{"compound": "Bi2STeI2", "system": "2D sheet", "method": "r2SCAN", "remark": "doubtful", "electron affinity [eV]": 4.66}
{"compound": "Sn2Ge3S2Se3", "space_group": "Cm, monoclinic", "system": "(010) facet, t_film = 4.0 Å", "method": "TM", "electron affinity [eV]": 3.77}
{"compound": "Ge2HfTiO6", "space_group": "R3m", "system": "(11-20) surface, 11.2 Å film", "method": "HSE06", "electron affinity [eV]": 2.37}
{"compound": "zirconium titanate", "system": "(110)-oriented film, ~7 Å slab cut parallel to {100} of the tetragonal parent structure, with S occupying the outermost O sites", "method": "MS-B86bl", "electron affinity [eV]": 5.63}
{"compound": "Ga3NP2", "space_group": "Imm2, orthorhombic", "system": "(010) facet, t_film = 21.9 Å", "method": "HSEsol", "electron affinity [eV]": 4.66}
{"compound": "RhNbO4", "space_group": "P2/c, monoclinic", "system": "(010) facet, t_film = 17.1 Å", "method": "r2SCAN+D3(BJ)", "electron affinity [eV]": 5.79}
{"compound": "LiBaBi", "space_group": "P63/mmc", "system": "(11-20) surface, 9.9 Å film", "method": "HSE06", "electron affinity [eV]": 2.45}
{"compound": "Ga4BNP4", "space_group": "Cm, monoclinic", "system": "(010) facet, t_film = 7.2 Å", "method": "WC", "electron affinity [eV]": 4.07}